First-principles data

r²SCAN+rVV10 predicts that wurtzite AlN with 50% Y on the cation sublattice (cell and ions relaxed to zero stress, single Al24Y24N48 SQS cell) has an open-circuit longitudinal sound velocity along the c axis of 7.15 km/s. r²SCAN predicts that wurtzite Ga0.75Sc0.25N with 16.7% Y on the cation sublattice (cell and ions relaxed to zero stress, single Ga28Sc12Y8N48 SQS cell) (remark: not checked against measurements) has an open-circuit longitudinal sound velocity along the c axis of 6.58 km/s.